At the optB88-vdW level, purple gold (AuAl₂) shows a bulk modulus of 103 GPa.